Calculated properties

Within a mean-field microkinetic model on optB88-vdW//rev-vdW-DF2 (worse than guessing on published processes), thermal ALD of Ni2Si on the Ni-terminated (100) face of δ-Ni2Si (b axis shortest, c axis longest) with NiCl2 in the first half-cycle and Si3H8 in the second (doses: 10 Pa for 2 s then 100 Pa for 10 s, with 5 s purges) (remark: this model missed its lab check; growth from the precursor alone may be false; some by-products' volatility is assumed; saturation is unsure, as dense layers rebuild the surface; unlimited, CVD-like growth from an endless supply of gas, off the film's composition; the amount may depend on the film's assumed reach) is found to have a net GPC (Ni, 400 °C) of 47 atoms/nm² and a net GPC (Si, 400 °C) of 94 atoms/nm².